First-principles data

Q: What does r2SCAN ΔSCF give for interstitial O in wurtzite AlN (charge 0, atom: Al with 1 O at 1.73 Å and 3 N at 1.86 to 1.88 Å, 1.7 Å from the defect) (remark: such values missed their lab check, which had only other elements)?
A: The Al 2p BE shift vs. pristine crystal is 0.06 eV, the initial-state term of ΔEB(Al 2p) (defective minus perfect crystal) is 0.01 eV and the final-state term of the Al 2p CLS (referenced to the defect-free bulk) is 0.05 eV.

Q: What does HSE06 ΔSCF on r2SCAN geometries give for As on O's site in alpha-Al2O3 (space group R-3c) (charge +1, atom: Al with 4 O at 1.73 to 2.21 Å and 1 As at 2.21 Å, 2.2 Å from the defect) (remark: such values missed their lab check, which had only other elements)?
A: The Al 2p BE shift vs. pristine crystal is -0.37 eV.

Q: What does HSE06 ΔSCF give for an Al atom (bonded to 4 O at 1.73 to 1.80 Å; 2.4 Å from the defect's centre; 0.9 Å into the amorphous Al2O3 from the interface) at interstitial H (charge +1; 0.4 Å into the amorphous Al2O3 from the interface) in a stack of amorphous Al2O3/amorphous SiO2 heterostructure (remark: atoms' shifts narrowly missed their lab check; one small model of the interface; the frozen core made Al's shifts 12% off in test molecules)?
A: The Al 2p CLS vs. mean BE inside defect-free a-Al2O3 is 1.10 eV.

Task: estimate the HSE06 ΔSCF result for an Al atom (bonded to 2 O at 1.78 to 1.87 Å and 2 N at 1.79 to 1.85 Å; 1.7 Å from the defect's centre; 0.7 Å into the amorphous Al2O3 from the interface at the N face (000-1) of Al0.25Ga0.75N) at an O vacancy (charge 0; 1.1 Å into the amorphous Al2O3 from the interface at the N face (000-1) of Al0.25Ga0.75N) in a stack of Al2O3 film on the Al0.25Ga0.75N(0001) substrate (remark: atoms' shifts narrowly missed their lab check; one small model of the interface; the glass has partly ordered; atoms move off their sites; the frozen core made Al's shifts 12% off in test molecules; includes this model's interface dipole).
Answer: shift in the aluminum 2p core-electron binding energy from its mean inside the pristine Al0.25Ga0.75N 0.13 eV